Calculated properties

Task: estimate the GW (G0W0 from PBEsol) result for tetragonal CsKH2F4 (space group I422).
Answer: computed VBM–CBM gap 10.3 eV

Task: estimate the PBE+D3(BJ) result for a two-dimensional (2D) nanosheet of monoclinic BiSb3Te6 (space group Pm) (1-layer-thick film).
Answer: electron affinity 4.2 eV